At the r²SCAN level, AlCuSe3Zn (space group C2221, orthorhombic) shows a bulk modulus B of 70 GPa. According to r2SCAN+rVV10, NbO6SrV (space group P21/c, monoclinic) has a volume per atom of 13.6 Å3/atom. According to r2SCAN+U+rVV10, BrFeO (space group Pca21, orthorhombic) has a ρ_calc of 3.86 g/cm³ and an energy above the lowest-energy combination of other phases of 96 meV/atom. According to r²SCAN, N3TiW (space group C2/m, monoclinic) (nonmagnetic calculation) has an enthalpy of formation of -1.03 eV/atom.